DFT (PBEsol) gives orthorhombic Sb4O4TeS in #65 a lowest optical phonon at the zone centre (negative if imaginary) of -92.67 cm⁻¹. DFT (r2SCAN) gives hexagonal magnesium nitride in #194 ((0001) biaxial strain, ε = +2%) a lowest optical phonon at the zone centre (negative if imaginary) of 145.8 cm⁻¹, a mean lattice thermal conductivity at 300 K of 8.921 W/(m K), a lattice thermal conductivity across the c axis at 300 K of 7.181 W/(m K) and a mean lattice thermal conductivity at 300 K with a single isotope of each element of 9.055 W/(m K). GAM predicts that Li3PO4 in I-42m (remark: doubtful) has a hole mass (harmonic mean over directions) of 4.024 m_e. DFT (PBEsol) gives monoclinic BiCuSrSe3 in #11 (remark: doubtful) a static dielectric constant of 28. r2SCAN+rVV10 predicts that NiPSe3 in C2/m (+1.2% biaxial strain in the (001) plane) (remark: not the ground state) has a largest spin moment on one atom of 1.373 μB, an energy relative to the unstrained cell of 3.015 meV/atom and a mean in-plane stress, positive in tension of 1.835 GPa. DFT (PBEsol) predicts that rhombohedral Pb5Se4Te in #166 (remark: doubtful: the gap is so narrow that the bands may be inverted) has a hole mass (harmonic mean over directions) of 0.097 m_e. r2SCAN+rVV10 predicts that orthorhombic CuPt in #51 has a density of states within about 0.2 eV of the Fermi level of 0.812 states/eV per atom and a mean Fermi velocity of 3.512 10⁵ m/s. r2SCAN+D3(BJ) predicts that monoclinic Y4Ge2BrCl3 in #8 (remark: doubtful: the gap is so narrow that the bands may be inverted) has a hole mass (harmonic mean over directions) of 0.561 m_e. SG4 predicts that cubic InZnAg in #216 has a lowest optical phonon at the zone centre (negative if imaginary) of 114.5 cm⁻¹. hybrid DFT (HSE06) predicts that hexagonal TlNaS2 in #187 has a calculated smallest direct gap of 2.603 eV. MACE-MPA-0 (machine-learned potential) gives tetragonal AlZnMgCuTe4 in #82 a bulk modulus of 44 GPa. DFT (LDA) predicts that rhombohedral SnGe2Si2 in #160 (remark: doubtful: it includes the strain energy of another functional's geometry) has a formation energy of 0.1 eV per atom. DFT (PBEsol) gives NiAs-type ScTe in P63/mmc a lowest optical phonon at the zone centre (negative if imaginary) of 119.8 cm⁻¹. DFT (r2SCAN) gives orthorhombic SnCa3F2 in #63 (remark: doubtful) a static dielectric constant of 22. DD-RSH-CAM gives K2PbGeBr6 in R3 (at 1.5 GPa) a calculated smallest direct gap of 2.933 eV. hybrid DFT (HSE06) gives orthorhombic MgPd2Pt2 in #71 a calculated band gap of 0.0 eV.